Calculated properties

interstitial O atom in the vicinity of the a-HfO2/a-SiO2 interface, 4.0 Å deep in the amorphous SiO2 measured from interface #1, number of bonds: 2 to O for charge +2 e, 3 to Hf for charge -2 e
functional: DFT-HSE06
remark: one site in one model; a metastable level; the defect moves or rebonds away from this site; not converged with the cell's size; its depth differs with its charge; this method missed its lab check
Et − Ev (-1/-2), a-HfO2: 1.15 eV
trap depth below the conduction band of amorphous HfO2, -1/-2 transition: 4.40 eV
Et − Ev (-1/-2), a-SiO2: 1.94 eV
trap depth below the conduction band of amorphous SiO2, -1/-2 transition: 5.54 eV